Calculated properties

r2SCAN+rVV10 with HSE06 band edges predicts that Fe on Zn's site in ZnAlSbTe (R3m) has a number of unpaired electrons (q = +1) of 5, a number of unpaired electrons (q = 0) of 4 and a number of unpaired electrons (q = -1) of 3.
r2SCAN with HSE06 band edges gives the point defect Cl(O) in CuNbO₃ (#12) (4i position, fractional coordinates 0.32, 0, 0.98) (remark: further charges may be stable) a (+1/0) thermodynamic transition level above the valence band edge of 1.75 eV and a (+1/0) thermodynamic transition level below the conduction band edge of 0.45 eV.
r²SCAN predicts that a random alloy of YSi0.75Co0.25 (Cmcm) has an atomic volume of 21.8 Å^3/atom.
HSE06 predicts that the Sn(Hf)-Liᵢ associate in monoclinic HfO₂ has a metastable (+1/0) thermodynamic transition level above the valence band edge of 4.54 eV, a metastable (+1/0) thermodynamic transition level below the conduction band edge of 1.15 eV, a metastable (0/−1) thermodynamic transition level above the valence band edge of 4.02 eV and a metastable (0/−1) thermodynamic transition level below the conduction band edge of 1.67 eV.